Calculated properties

At the r2SCAN meta-GGA level, RuPt₃GeSi₃ (space group Pm) shows a density of states within about 0.2 eV of the Fermi level of 0.189 states/eV per atom.

At the rev-vdW-DF2 level, TaNbO2S2 (space group Cm) (+0.8% biaxial strain in the (100) plane) shows a density of states within about 0.2 eV of the Fermi level of 0.434 states/eV per atom.